## NiPd₃Pt₁₂ [P4/mmm]
r²SCAN results
absolute local spin moment on Ni including SOC: 1.05 μ_B
absolute local spin moment on Pd including SOC: 0.09 μ_B
total spin magnetic moment with spin-orbit coupling: 2.46 μB per formula unit